Calculated properties

formula & case & method & remark & thermochemical reaction threshold ΔE(0 K) [eV] \\
\hline
gas-phase ion-pair formation e⁻ + SbH2(vinyl) → SbH(vinyl)⁺ + H⁻ + e⁻ & - & PBE0-D3(BJ)//ωB97X-D3(BJ) & not checked against measurements & 9.85 \\
gas-phase reaction e + ReO$_{3}$F → ReO$_{3}$ + F⁺ + 2e & - & B2GP-PLYP-D3(BJ)//ωB97X-D3(BJ) & not checked against measurements & 22.90 \\
gas-phase ion-pair formation e⁻ + SiF2(OEt) → SiF(OEt)⁺ + F⁻ + e⁻ & - & ωB97M-V//ωB97X-D3(BJ) & not checked against measurements & 10.35 \\
gas-phase dissociative electron attachment e⁻ + SnCpMe3 → SnMe3⁻ + Cp & - & B2GP-PLYP-D3(BJ)//ωB97X-D3(BJ) & not checked against measurements & 1.00 \\
the gas-phase ion-pair formation e⁻ + SiH3(hmds) → SiH3⁻ + hmds⁺ (rearranged) + e⁻ & hmds: bis(trimethylsilyl)amido & ωB97M-V//ωB97X-D3(BJ) & not checked against measurements & 8.75 \\
gas-phase ion-pair formation e⁻ + GaMe3(C2H4) → GaMe3⁻ + C2H4⁺ + e⁻ & - & r2SCAN-D4//ωB97X-D3(BJ) & not checked against measurements & 10.46 \\
gas-phase dissociative electron attachment e⁻ + tBuCl → CH3CCl(CH2)CH3⁻ (as loosely held pieces) + H & parent molecule: tert-butyl chloride & r2SCAN-D4//ωB97X-D3(BJ) & not checked against measurements & 1.19 \\
dissociative electron capture by gaseous PH(OH) to give P(OH) + H⁻ & - & PBE0-D3(BJ)//ωB97X-D3(BJ) & not checked against measurements & 2.45 \\
fragmentation of an isolated YCl$_{2}$(SH) molecule into YCl$_{2}$⁻ and SH upon electron attachment & - & PBE0-D3(BJ)//ωB97X-D3(BJ) & not checked against measurements & 2.62 \\
fragmentation of gaseous Au(CO) into Au⁻ and CO upon electron attachment & - & CCSD(T)//ωB97X-D3(BJ) & not checked against measurements & -1.74 \\
gas-phase dissociative ionization e⁻ + InCl2(OtBu) → InCl2 + OtBu⁺ (rearranged) + 2 e⁻ & - & B2GP-PLYP-D3(BJ)//ωB97X-D3(BJ) & not checked against measurements & 8.92 \\
gas-phase reaction e + TaBr → Br⁺ + Ta + 2e & - & B2GP-PLYP-D3(BJ)//ωB97X-D3(BJ) & not checked against measurements; includes a large, rough spin-orbit shift; a ground state's spin is unsure; spin-contaminated; an atom's spin-orbit lowering may be too small & 15.26 \\
gas-phase dissociative ionization e⁻ + MoCpCl(CO)3 → MoCpCl(CO)2 + CO⁺ + 2 e⁻ & - & r2SCAN-D4//ωB97X-D3(BJ) & not checked against measurements; a ground state's spin is unsure & 15.22 \\
gas-phase dissociative ionization e⁻ + SnMe2(CF3) → SnMe(CF3) + CH3⁺ + 2 e⁻ & - & PBE0-D3(BJ)//ωB97X-D3(BJ) & not checked against measurements & 11.63 \\
the gas-phase dissociative electron attachment e⁻ + GaFBr → GaF + Br⁻ & - & ωB97M-V//ωB97X-D3(BJ) & not checked against measurements & -2.03 \\
gas-phase ion-pair formation e⁻ + AlCl(NMe2)2 → Al(NMe2)2⁺ + Cl⁻ + e⁻ & - & ωB97M-V//ωB97X-D3(BJ) & not checked against measurements & 7.92 \\